Simulation summary

When Mo2AlGeB2 (Amm2, orthorhombic) is calculated with a learned potential, which relaxed it where DFT didn't, the MLIP equilibrium volume V0 is 11.49 Å³/atom, the formation energy after relaxation with a machine-learned potential only is -0.293 eV/atom and the ΔE_hull from MLFF-only structural relaxation is 99 meV atom⁻¹. When CsRbO (R3m, rhombohedral) is calculated with DD-r2SCANH with spin-orbit coupling, the difference between the lowest direct and fundamental band gaps (E_dir − Eg) in DD-r2SCANH is 0.59 eV.